First-principles data

Compound  Space group  System  Functional  Remark  Theoretical paramagnetic-phase band gap from dynamical mean-field theory [eV]  Largest screened local moment along one axis from paramagnetic DMFT [Bohr magnetons]  max. local √⟨m_z²⟩ (DMFT) [Bohr magnetons]
Mo1 O3 Sm1  No. 62  double counting: following, kelvin: 600  r²SCAN+DMFT at 600 K, paramagnetic  4f levels left out; 4f moments left out  1.6  2.67  2.85